Q: What does r2SCAN molecular dynamics give for one impact of a neutral 25 eV Ar atom on (100)-oriented Si slab with a 2×1 reconstruction and every dimer atom singly terminated by H (incident at 0° to the surface normal, trajectory 0.35 Å from H (height 1.4 Å above the top) and 0.28 Å from a top-level Si, 0 K slab) (remark: one trajectory, not a mean)?
A: The total kinetic energy of the atoms remaining at the end of the 544 fs trajectory is 3.79 eV, the potential-energy increase ΔEp in the final frame, at 544 fs is 12.32 eV and the E_diss (damping into the surrounding solid, end of the 544 fs run) is 7.98 eV.

Q: What does ωB97M-V/SMD//B3LYP-D4 give for the nucleophilic cleavage by F⁻ of the Si–N bond in the Si(NH2)2(OH)-NHSiH3 cluster model of Si3N4 in aqueous media (explicit solvation by 2 further H2O, 1 mol dm⁻³ etchant, by an associative mechanism) (remark: this method missed its lab check; ωB97M-V's Si-N barriers are far below those from measured etch rates)?
A: The effective activation Gibbs energy at 25 °C (maximum rise above the lowest preceding minimum, reactants included) is 60.6 kJ/mol, the log10(k_Eyring/s⁻¹) per bond at 25 °C with 1 mol/L etchant is 2.2 and the log10 k_Eyring (second order, per bond, k in L mol⁻¹ s⁻¹, dilute limit, 25 °C) is 2.2.

Task: estimate the HSE06 on r2SCAN geometries result for an O atom (bonded to 2 In and 1 Zn; 3.05 Å from the defect) at interstitial H (charge +1; as a hydroxyl; nearest metals Zn at 2.4 Å, In at 2.5 Å, Zn at 2.7 Å, In at 2.7 Å and Ga at 3.0 Å) in amorphous phase of In-Ga-Zn-O with 2:1:3 cation stoichiometry (remark: such values missed their lab check; a learned potential made the glass; includes a lasting rearrangement of the glass).
Answer: ¹⁷O C_Q 5.68 MHz

Q: What does r2SCAN on HSE06 geometries give for the P–Y complex (P_Si–Y_Hf) in zircon-type hafnium silicate (charge +1, spin 1/2, about Cs symmetry, nucleus: P with 4 O at 1.53 to 1.54 Å, part of the defect, 5.28 Å from the atom with the most spin)?
A: The integrated spin magnetization in the atom's Voronoi volume is 0.000 electrons.